Q: What does MACE-MPA-0+D3(BJ) (machine-learned potential) give for orthorhombic SbZn (Pbca) (uniaxial strain ε = -2% along [100])?
A: The energy relative to the unstrained structure is 1.678 meV atom⁻¹ and the σ_uniaxial (tensile > 0) is -1.103 GPa.

Q: What does PET-MAD-S 1.6 (machine-learned potential) give for Ag2CdTl (Pmm2) (uniaxial strain ∥ [100]: -3%, transverse dimensions constant)?
A: The energy relative to the unstrained structure is 4.643 meV atom⁻¹ and the σ_uniaxial (tensile > 0) is -2.561 GPa.

Task: estimate the DFT (PBEsol) result for C2InV (R3m) (+3% isotropic strain within the (11-20) plane).
Answer: energy relative to the unstrained structure 16.99 meV atom⁻¹ and average in-plane stress (tensile positive) 6.849 GPa

Task: estimate the PW91 result for Ga5In3N8 (Pm) (under biaxial strain of +1.5% in the (001) plane, other dimensions fixed).
Answer: energy relative to the unstrained structure 6.124 meV atom⁻¹ and average in-plane stress (tensile positive) 4.684 GPa

Task: estimate the SevenNet-0 (machine-learned potential) result for Ta2W3 (Fmmm) (+1.2% isotropic strain within the (010) plane).
Answer: energy relative to the unstrained structure 3.062 meV atom⁻¹ and average in-plane stress (tensile positive) 2.394 GPa

Q: What does DFT (PBEsol) give for Al4As5Ga (R3m) (uniaxial strain ∥ [0001]: +2.4%, transverse dimensions constant)?
A: The energy relative to the unstrained structure is 5.545 meV atom⁻¹ and the σ_uniaxial (tensile > 0) is 3.241 GPa.

Task: estimate the DFT (PBE) result for KLaSn2O6 (Amm2) (-2% biaxial strain in the (010) plane) (remark: doubtful).
Answer: energy relative to the unstrained structure 10.70 meV atom⁻¹

Q: What does PW91 give for Cd2Hg2STe3 (Pm) (under biaxial strain of +2.4% in the (100) plane, other dimensions fixed)?
A: The energy relative to the unstrained structure is 10.23 meV atom⁻¹ and the average in-plane stress (tensile positive) is 1.924 GPa.

Task: estimate the r2SCAN meta-GGA result for MgO4SiZn (Imma) (uniaxial strain ∥ [010]: +2.4%, transverse dimensions constant).
Answer: energy relative to the unstrained structure 5.397 meV atom⁻¹ and σ_uniaxial (tensile > 0) 7.662 GPa

Q: What does PET-MAD-S 1.6 (machine-learned potential) give for GeN4SiZn2 (Pc) (uniaxial strain ∥ [001]: +2.4%, transverse dimensions constant)?
A: The energy relative to the unstrained structure is 6.540 meV atom⁻¹ and the σ_uniaxial (tensile > 0) is 8.019 GPa.

Task: estimate the DFT (PBE) result for spinel Co2CuS4 (under biaxial strain of +1.6% in the (001) plane, other dimensions fixed) (remark: doubtful).
Answer: energy relative to the unstrained structure 6.014 meV atom⁻¹

Task: estimate the PET-OMAD-S (machine-learned potential) result for AlGaN6Sc4 (P4/nmm) (-1.5% isotropic strain within the (100) plane).
Answer: energy relative to the unstrained structure 7.544 meV atom⁻¹ and average in-plane stress (tensile positive) -7.775 GPa

Q: What does Stillinger-Weber (force field) give for Zn2SeTe (P3m1) (+1% biaxial strain in the (0001) plane)?
A: The energy relative to the unstrained structure is 2.337 meV atom⁻¹ and the average in-plane stress (tensile positive) is 1.398 GPa.

Task: estimate the SevenNet-0 (machine-learned potential) result for AgFe3Ni2Pt6 (C2/m) (+2.4% isotropic strain within the (010) plane).
Answer: energy relative to the unstrained structure 14.65 meV atom⁻¹ and average in-plane stress (tensile positive) 6.973 GPa

Q: What does DFT (PBEsol) give for Ni4TiGeO8 (F-43m) (+2.25% biaxial strain in the (111) plane, other dimensions held) (remark: doubtful)?
A: The energy relative to the unstrained structure is 13.11 meV atom⁻¹.

Q: What does DFT (PBEsol) give for MgNiCr4O8 (F-43m) (+3.6% biaxial strain in the (111) plane)?
A: The energy relative to the unstrained structure is 22.38 meV atom⁻¹ and the average in-plane stress (tensile positive) is 10.08 GPa.